{"formula": "RuGa2", "sg": "Fddd", "case": "temperature: 300, grain: 20, mass of: Ga, mass: 16.0", "xc": "Boltzmann equation in the hybrid HSE06, with Ga's mass set to 16", "HSE06 Boltzmann-transport mean phonon thermal conductivity at room temperature with mass substitution on one element [W m-1 K-1]": 13.56, "largest eigenvalue of the κ_l tensor at room temperature (Peierls–Boltzmann equation, HSE06, mass of one species rescaled) [W m-1 K-1]": 17.40, "lattice thermal conductivity along the least conductive direction at room temperature (BTE, HSE06, atomic mass of one element changed) [W m-1 K-1]": 11.47, "lattice thermal conductivity anisotropy ratio κ_max/κ_min at room temperature (BTE, HSE06, one element's mass changed)": 1.52, "average isotopically pure lattice thermal conductivity at room temperature (BTE, HSE06, atomic mass of one element changed) [W m-1 K-1]": 14.04, "average fractional linewidth Γ/ω at room temperature from the HSE06 phonon BTE with a fictitious mass for one atomic species [%]": 1.42}
{"formula": "orthorhombic OsMgO4", "sg": "No. 65", "xc": "r2SCAN", "elastic shear modulus [GPa]": 86, "Young modulus [GPa]": 221}
{"formula": "tetragonal PdLi2H2", "sg": "No. 139", "xc": "r2SCAN+rVV10", "mean atomic volume [Å³/atom]": 9.7}
{"formula": "tetragonal HgMgTe2", "sg": "No. 122", "xc": "TASK", "calculated E_gap [eV]": 1.83}
{"formula": "rhombohedral Pd3S2", "sg": "No. 155", "xc": "r2SCAN", "magnetic moment [μB per atom]": 0.00}
{"formula": "orthorhombic Sn2MgLi6", "sg": "No. 58", "xc": "r2SCAN", "rms Fermi velocity [10⁵ m/s]": 6.87, "plasma energy along the a direction [eV]": 2.76, "ω_p,b [eV]": 2.44, "Drude plasma frequency for E ∥ c [eV]": 3.20}
{"formula": "monoclinic MgTeO4", "sg": "No. 13", "xc": "Boltzmann equation in r2SCAN+rVV10", "wave-like tunneling fraction of the lattice thermal conductivity at room temperature from the Boltzmann transport equation with r2SCAN [%]": 2.05, "κ_L,max/κ_L,min at room temperature (r2SCAN, BTE)": 1.62, "worst-direction phonon thermal conductivity k_ph at room temperature (Boltzmann transport, r2SCAN) [W m-1 K-1]": 11.48, "mean relative phonon linewidth at room temperature (BTE, r2SCAN) [%]": 0.97, "BTE-calculated mean phonon thermal conductivity κ_ph at room temperature using the r²SCAN functional [W m-1 K-1]": 13.96}
{"formula": "rhombohedral CsKCl2O8", "sg": "No. 166", "xc": "AMSET without the carriers' screening of phonons (r2SCAN's bands fitted to HSE06's, with spin-orbit coupling)", "electron mobility at 600 K (AMSET) [cm²/(V s)]": 2, "(S²σ)_max (n-type, T = 600 K, AMSET) [μW/(cm K²)]": 0.7, "n-type Seebeck coefficient S (10¹⁹ cm⁻³, 600 K, AMSET) [uV/K]": -315, "zT_max (n-type, 600 K, assumed κ_lat)": 0.04, "μ_e (AMSET, 600 K, second-best axis) [cm²/(V s)]": 2, "intrinsic electron–polar-phonon scattering rate at 600 K [per ps]": 1375.8}